According to r²SCAN+SOC, gold on the silver site in intermetallic Ca3Pd2Ag (space group P4/mmm) (substitution level 1/4) has a mean density of states in a window of roughly ±0.4 eV centred on E_F of 0.373 states/eV per atom.

According to r²SCAN+SOC, lithium on the silver site in intermetallic Ba2Ag (space group P-3m1) (substitution level 1/9) has a mean density of states in a window of roughly ±0.4 eV centred on E_F of 1.089 states/eV per atom.

At the DFT-HSE06 level, Ca2RhPd3Ge4 (calcium rhodium palladium germanide) (space group P-4m2) shows a mean density of states in a window of roughly ±0.4 eV centred on E_F of 0.348 states/eV per atom, a VRH shear modulus G of 41.37 GPa, an isotropic Young's modulus in the Voigt–Reuss–Hill (VRH) scheme of 109.8 GPa, a second-order elastic constant C11 of 150.9 GPa, a second-order elastic constant C12 of 60.76 GPa and a second-order elastic constant C13 of 95.36 GPa.

According to DFT (LDA), the neutral lanthanum vacancy (site 2 of 2) in La6NSe3S2 (space group C2/m) (vs. pure elements, 36 atoms/cell) (remark: doubtful: it includes the strain energy of another functional's geometry) has a formation energy of 3.02 eV.

According to r²SCAN50, RbLiSnBr5Cl (space group P1) has a computed energy gap of 5.93 eV.

According to DFT-PBEsol, the neutral scandium vacancy in intermetallic ScPd2Ni (space group P4/mmm) (32-atom host supercell) has a mean density of states in a window of roughly ±0.4 eV centred on E_F of 0.972 states/eV per atom, a spin polarization near the Fermi level of -28.93 %, a total spin magnetic moment of the cell of 4.335 μB and a highest spin moment of any atom of 0.497 μB.

At the vdW-DF3-opt2 level, Ni4PdAlGa2 (space group P4/mmm) (remark: doubtful: it includes the strain energy of another functional's geometry) shows an alloy formation enthalpy from the P4/mmm parent compounds Ni4PdAl3 and Ni4PdGa3 of -4.136 meV atom⁻¹.

At the DFT-PBEsol level, SrAg2SiTe3Se (space group P1) shows a bulk modulus B_0 of 35 GPa.

According to DFT-PBEsol, the (110) surface of Nb3W4Mo (space group P4mm) (9.0 Å film) has a specific surface energy of 3.04 J/m².

According to DFT-HSE06, Sb substituting for P (site 4 of 5) in In5GaP5As (space group P3m1) (1 in 20) has a computed maximum gap around the Fermi energy of 0.760 eV and a computed gap between the highest occupied and lowest unoccupied levels of 0.760 eV.

According to PET-OMat-S (machine-learned potential), the neutral calcium vacancy (next to 6 Ge) in CaInGe (calcium indium germanide) (space group P63/mmc) (vs. pure elements, 36 atoms/cell) has a formation energy of 2.42 eV.

At the HSE12s level, a two-dimensional structure of Hf2TaSSe5 (space group Cm) (1-layer) shows a computed energy gap of 0.00 eV.

At the DFT (LDA) level, zirconium on the magnesium site in MgGeP2 (space group I-42d) (substitution level 1/10) (remark: doubtful: the moment doesn't fit the electron count, so bands are partly filled on this k-mesh) shows a total spin magnetic moment of the cell of 1.704 μB and a highest spin moment of any atom of 0.574 μB.

At the HSE06+D3 level, the neutral sulfur vacancy (site 1 of 2) in TiSn4S2Se8 (space group P3m1) (45-atom host supercell) shows a computed maximum gap around the Fermi energy of 0.792 eV and a computed gap between the highest occupied and lowest unoccupied levels of 0.792 eV.

According to PET-OMat-S (machine-learned potential), intermetallic CuCo6Pd (space group Amm2) has an atomic volume of 11.6 Å³ per atom.

According to MS1, intermetallic CoPt3Ni2 (space group C2/m) has a mean density of states in a window of roughly ±0.2 eV centred on E_F of 0.853 states/eV per atom, a spin polarization near the Fermi level of -50.51 % and a highest spin moment of any atom of 2.052 μB.

According to rVV10, Hf3TiS8 (hafnium titanium sulfide) (space group R-3m) has a softest optical mode frequency at q = 0 (negative if unstable) of 19.43 cm^-1.

At the DFT-HSE06 level, vanadium on the tungsten site in intermetallic Nb3WMo4 (space group P4/mmm) (substitution level 1/4) shows a substitutional energy of 0.01 eV.

According to DFT-r2SCAN, a neutral Ti vacancy (next to 10 Al and 2 Ti) in Ti2PtAl3 (space group Imma) (24-atom cell) has a mean density of states in a window of roughly ±0.4 eV centred on E_F of 0.589 states/eV per atom.

At the DFT-PBEsol level, the (11-20) facet of Mn2SnF6 (manganese tin fluoride) (space group P-31m) (5.5 Å slab) shows a specific surface energy of 0.28 J/m².

At the DFT-r2SCAN level, a neutral gallium-on-yttrium antisite (next to 4 Cu, 1 Ga and 3 Zn) in intermetallic Y4Cu2ZnGa (space group R-3m) (vs. pure elements, 32 atoms/cell) shows a formation energy of 0.76 eV.

At the DFT-PBEsol level, a neutral In vacancy (12-fold site) in BaPt4In6 (space group P-6m2) (33-atom cell) shows a mean density of states in a window of roughly ±0.4 eV centred on E_F of 0.396 states/eV per atom.

At the DFT-PBEsol level, the (10-10) facet of intermetallic La4AgZn2Al (space group R-3m) (7.6 Å slab) shows a specific surface energy of 1.06 J/m².

At the DFT-HSE06 level, a (100)-oriented film of ScMnSi (scandium manganese silicide) (thickness ≈ 8 Å, indices referred to the ordered cell, Fe substituted for the outermost Mn) shows a net spin moment of 0.81 μ_B/atom.